AlGa₂Sc₂ (space group P4/mbm) was studied in r²SCAN, where its real dielectric function ε1(633 nm) equals -2.1 and its optical dielectric constant (imaginary part, 633 nm) equals 19.
Within r²SCAN, Fe₃V₅ (space group P4/mmm) is found to have a real dielectric function ε1(633 nm) of 1.4 and an optical dielectric constant (imaginary part, 633 nm) of 27.
Within r²SCAN, RuCo₃ (space group P6₃/mmc) is found to have a real dielectric function ε1(633 nm) of -5.7 and an optical dielectric constant (imaginary part, 633 nm) of 34.
Ga₂ZnPtSr (space group I-4m2) was studied in r²SCAN, where its real dielectric function ε1(633 nm) equals -9.2 and its optical dielectric constant (imaginary part, 633 nm) equals 11.
Within r²SCAN, AlNiP (space group F-43m) is found to have a real dielectric function ε1(633 nm) of 15 and an optical dielectric constant (imaginary part, 633 nm) of 10.
Co₂MnMo (space group Fm-3m) was studied in r²SCAN, where its real dielectric function ε1(633 nm) equals 18 and its optical dielectric constant (imaginary part, 633 nm) equals 45.
Within r²SCAN, In₅RhTb (space group P4/mmm) is found to have a real dielectric function ε1(633 nm) of -0.62 and an optical dielectric constant (imaginary part, 633 nm) of 25.
Ga₃ThCa (space group Cmcm) was studied in r²SCAN, where its real dielectric function ε1(633 nm) equals 3.9 and its optical dielectric constant (imaginary part, 633 nm) equals 21.
Au₂AgPd (space group Fm-3m) was studied in r²SCAN, where its real dielectric function ε1(633 nm) equals -7.1 and its optical dielectric constant (imaginary part, 633 nm) equals 13.
Within r²SCAN, AlAu₂Zr₃ (space group Fd-3m) is found to have a real dielectric function ε1(633 nm) of -5.2 and an optical dielectric constant (imaginary part, 633 nm) of 21.
Within r²SCAN, Ru₄Y₅Ca (space group P4/mmm) is found to have a real dielectric function ε1(633 nm) of -2.3 and an optical dielectric constant (imaginary part, 633 nm) of 13.
Au₁₀Cu₂La (space group Fmmm) was studied in r²SCAN, where its real dielectric function ε1(633 nm) equals -9.8 and its optical dielectric constant (imaginary part, 633 nm) equals 14.
Ta2VRu (space group P4/mmm) was studied in r²SCAN, where its real dielectric function ε1(633 nm) equals 1.3 and its optical dielectric constant (imaginary part, 633 nm) equals 22.
Within r2SCAN+rVV10, In2GaBi (space group P4/mmm) is found to have a real dielectric function ε1(633 nm) of -33 and an optical dielectric constant (imaginary part, 633 nm) of 23.
Sc2TiNbN4 (space group P2/m) was studied in r²SCAN, where its real dielectric function ε1(633 nm) equals -6.7 and its optical dielectric constant (imaginary part, 633 nm) equals 5.3.
In₆Sc₅Ca (space group Immm) was studied in r²SCAN, where its real dielectric function ε1(633 nm) equals 0.37 and its optical dielectric constant (imaginary part, 633 nm) equals 21.
Within r2SCAN+rVV10, Mn₂EuO₈ (space group P-3m1) is found to have a real dielectric function ε1(633 nm) of 7.8 and an optical dielectric constant (imaginary part, 633 nm) of 0.66.
Ga₃CuMg₂ (space group Pmm2) was studied in r²SCAN, where its real dielectric function ε1(633 nm) equals 5.1 and its optical dielectric constant (imaginary part, 633 nm) equals 38.
Within r²SCAN, Mg2Au6ZnAl (space group P-1) is found to have a real dielectric function ε1(633 nm) of -16 and an optical dielectric constant (imaginary part, 633 nm) of 17.
Within r²SCAN, PtPd₃Mg₄ (space group R-3m) is found to have a real dielectric function ε1(633 nm) of -11 and an optical dielectric constant (imaginary part, 633 nm) of 10.
Within r²SCAN, LaMg3Al2 (space group Immm) is found to have a real dielectric function ε1(633 nm) of -6.8 and an optical dielectric constant (imaginary part, 633 nm) of 35.
ZnAu₈Ag₂ (space group C2/m) was studied in r²SCAN, where its real dielectric function ε1(633 nm) equals -15 and its optical dielectric constant (imaginary part, 633 nm) equals 3.0.
CsCl-type ZnTb was studied in r²SCAN, where its real dielectric function ε1(633 nm) equals 1.7 and its optical dielectric constant (imaginary part, 633 nm) equals 20.
Within r²SCAN, Zn₃AuBa₂ (space group Fmmm) is found to have a real dielectric function ε1(633 nm) of -11 and an optical dielectric constant (imaginary part, 633 nm) of 9.6.
Zr₂YB₆ (space group P6/mmm) was studied in r²SCAN, where its real dielectric function ε1(633 nm) equals 9.3 and its optical dielectric constant (imaginary part, 633 nm) equals 16.
Zr₅Y (space group Amm2) was studied in r²SCAN, where its real dielectric function ε1(633 nm) equals -2.3 and its optical dielectric constant (imaginary part, 633 nm) equals 28.
Within r²SCAN, eta-Hf₃N₂ is found to have a real dielectric function ε1(633 nm) of -1.1 and an optical dielectric constant (imaginary part, 633 nm) of 16.
LaTiIr2Al (space group I-4m2) was studied in r²SCAN, where its real dielectric function ε1(633 nm) equals 5.4 and its optical dielectric constant (imaginary part, 633 nm) equals 16.
Within r²SCAN, Al₈Ga₃ (space group C2/m) is found to have a real dielectric function ε1(633 nm) of -61 and an optical dielectric constant (imaginary part, 633 nm) of 29.
Within r2SCAN+rVV10, MgInAs (space group R-3m) is found to have a real dielectric function ε1(633 nm) of 16 and an optical dielectric constant (imaginary part, 633 nm) of 21.
SrNiRhP2 (space group I-4m2) was studied in r²SCAN, where its real dielectric function ε1(633 nm) equals -2.1 and its optical dielectric constant (imaginary part, 633 nm) equals 6.5.
Within r²SCAN, NdFe2Ge2 (space group I4/mmm) is found to have a real dielectric function ε1(633 nm) of 0.25 and an optical dielectric constant (imaginary part, 633 nm) of 14.